Simulation summary

ZrTaAu8 (space group Cmmm); DFT (r2SCAN); mean Zr–neighbor distance (12 nearest neighbors) 2.932 Å